Computed values

compound	space group	method	result
IrPTe	P213	r2SCAN meta-GGA	average QTAIM charge of Ir -0.23 e; average QTAIM charge of P -0.10 e; average QTAIM charge of Te 0.33 e
orthorhombic F11Hf2Sr	Ibam	r2SCAN meta-GGA	average QTAIM charge of Sr 1.77 e; average QTAIM charge of Hf 2.94 e; average QTAIM charge of F -0.70 e
tetragonal CaCo4Ge2Sn4	I-42m	r2SCAN meta-GGA	average QTAIM charge of Ca 1.34 e; average QTAIM charge of Co -0.42 e; average QTAIM charge of Sn 0.18 e; average QTAIM charge of Ge -0.19 e
monoclinic Cl4CsRbTl2	P2/m	r2SCAN+rVV10	average QTAIM charge of Cs 0.84 e; average QTAIM charge of Rb 0.86 e; average QTAIM charge of Tl 0.73 e; average QTAIM charge of Cl -0.79 e
hexagonal Be2Cr	P6_3/mmc	r2SCAN meta-GGA	average QTAIM charge of Cr 0.08 e
orthorhombic InY3	Immm	r2SCAN meta-GGA	average QTAIM charge of In -2.14 e
orthorhombic Mo3PtTi4	Pmmm	r2SCAN meta-GGA	average QTAIM charge of Ti 1.20 e; average QTAIM charge of Mo -0.98 e; average QTAIM charge of Pt -1.87 e
orthorhombic Mg5Pt6Rh	Immm	r2SCAN meta-GGA	average QTAIM charge of Mg 1.62 e; average QTAIM charge of Rh -0.27 e; average QTAIM charge of Pt -1.31 e
orthorhombic Nb2NiS4	Pnnm	r2SCAN meta-GGA	average QTAIM charge of Ni 0.76 e; average QTAIM charge of Nb 1.55 e; average QTAIM charge of S -0.96 e
monoclinic CaCdF6Na2	P2_1/c	r2SCAN meta-GGA	average QTAIM charge of Na 0.91 e; average QTAIM charge of Ca 1.67 e; average QTAIM charge of Cd 1.49 e; average QTAIM charge of F -0.83 e
TbPt2Ge2	P4/nmm	r2SCAN meta-GGA	average QTAIM charge of Tb 1.74 e; average QTAIM charge of Pt -1.19 e; average QTAIM charge of Ge 0.32 e
orthorhombic B7CrHo3	Cmcm	r2SCAN meta-GGA	average QTAIM charge of Ho 1.55 e; average QTAIM charge of Cr 0.91 e; average QTAIM charge of B -0.79 e
monoclinic Ba2CuO6Rh	C2/m	r2SCAN meta-GGA	average QTAIM charge of Ba 1.62 e; average QTAIM charge of Cu 1.33 e; average QTAIM charge of Rh 1.81 e; average QTAIM charge of O -1.06 e
triclinic C22H24N2O8	P-1	r2SCAN+rVV10	average QTAIM charge of C 0.39 e; average QTAIM charge of H 0.16 e; average QTAIM charge of O -1.25 e; average QTAIM charge of N -1.30 e
tetragonal B2FeRu5Ta2	P4/mbm	r2SCAN meta-GGA	average QTAIM charge of Ta 1.48 e; average QTAIM charge of Fe 0.50 e; average QTAIM charge of Ru -0.57 e; average QTAIM charge of B -0.29 e
tetragonal BrCl5Rb2Si	I4mm	r2SCAN+rVV10	average QTAIM charge of Rb 0.87 e; average QTAIM charge of Si 2.79 e; average QTAIM charge of Br -0.68 e; average QTAIM charge of Cl -0.77 e
cubic CaF6Ti	Fm-3m	r2SCAN meta-GGA	average QTAIM charge of Ca 1.73 e; average QTAIM charge of Ti 2.58 e; average QTAIM charge of F -0.72 e
tetragonal Mg30MnNiO32	P4/mmm	r2SCAN+U	average QTAIM charge of Mg 1.74 e; average QTAIM charge of Ni 1.25 e; average QTAIM charge of Mn 1.46 e; average QTAIM charge of O -1.72 e
monoclinic InMgSr	C2/m	r2SCAN meta-GGA	average QTAIM charge of Sr 1.30 e; average QTAIM charge of Mg 0.67 e; average QTAIM charge of In -1.97 e
cubic AlInSn	F-43m	r2SCAN meta-GGA	average QTAIM charge of In -0.07 e; average QTAIM charge of Al 0.56 e; average QTAIM charge of Sn -0.49 e
cubic DyRu2Zn20	Fd-3m	r2SCAN meta-GGA	average QTAIM charge of Dy 1.44 e; average QTAIM charge of Ru -0.82 e; average QTAIM charge of Zn 0.01 e
rhombohedral CaO8Rh4	R-3m	r2SCAN meta-GGA	average QTAIM charge of Ca 1.64 e; average QTAIM charge of Rh 1.47 e; average QTAIM charge of O -0.94 e
Mn4Rh8Ga3Ge	R-3m	r2SCAN meta-GGA	average QTAIM charge of Mn 0.87 e; average QTAIM charge of Rh -0.68 e; average QTAIM charge of Ga 0.54 e; average QTAIM charge of Ge 0.36 e
orthorhombic Cu2LaNi	Cmcm	r2SCAN meta-GGA	average QTAIM charge of La 1.36 e; average QTAIM charge of Ni -0.51 e; average QTAIM charge of Cu -0.43 e